Calculated properties

HSE gives 2H-copper aluminum oxide [#194] a computed electronic band gap of 3.5 eV.

HSE06@PBE predicts that Cd2Zn8S8TeSe [Pm] (+0.75% uniaxial strain along [100]) has a computed smallest direct gap of 1.517 eV.

MACE-MPA-0 (machine-learned potential) predicts that BaO₆Pb₂Sr [#123] has a G_VRH of 52.38 GPa, a VRH Young's modulus of 134.9 GPa, a c11 of 206.6 GPa, a c12 of 55.87 GPa, a c13 of 54.31 GPa and a c33 of 209.1 GPa.

PBEsol+D3(BJ) predicts that ordered Mg₀.₇₅Zn₀.₂₅Se [#221] has an atomic volume of 19 Å^3/atom.

GGA-PBE gives Y2ZnO4 [R3m] (-4.5% biaxial strain in the (11-20) plane, other dimensions held) a mean nearest-neighbour (NN) spacing of 2.060 Å, a minimum first-shell coordination distance d_min of Y of 2.077 Å and a longest Y–neighbour distance in the first coordination sphere of 2.376 Å.

GGA-PBEsol gives HfZrTi2N4 [Pmmm] (-2.4% biaxial strain in the (100) plane) a longest Hf–neighbour distance in the first coordination sphere of 2.168 Å and a relative change in the (100) interplanar spacing of 1.558 %.

Experimentally, Si3N4 (amorphous) has an electron mass of 0.5 m_e (film, approximate value). PBE+D3(BJ) predicts that β-silicon nitride (+2% biaxial strain in the (0001) plane) has an electron band mass of 0.69 mₑ.

r2SCAN+rVV10 predicts that Al5NP2As2 [R3m] has an electron band mass of 0.19 mₑ.